Simulation summary

r²SCAN+SOC run on ordered In0.625Ga0.375Bi in C2/m, no. 12 (remark: doubtful: it includes the strain energy of another functional's geometry) finished: formation energy = 0.05 eV atom⁻¹
r²SCAN run on Ca1 Pb2 Te3 in C2/m, no. 12 finished: formation energy = -0.97 eV atom⁻¹
PBEsol run on MgAuSb in F-43m, +1% biaxial strain in the (001) plane (remark: without LO-TO splitting) finished: ω_max(Γ) = 203 cm-1
HSEsol run on ilmenite-type ZnTiO3 finished: calculated minimum direct energy gap = 4.789 eV; vs experiment: band gap 3.1 eV